Simulation summary

low-density a-InGaZnO₄ (ρ = 4.75 g/cm³), O atom (bonded to 1 In, 1 Ga and 1 Zn at 1.82 to 2.05 Å), sample 3, generated by quenching, no defect introduced by LAK on r2SCAN geometries (remark: such values missed their lab check; a learned potential made the glass) => quadrupole coupling C_Q of ¹⁷O 4.41 MHz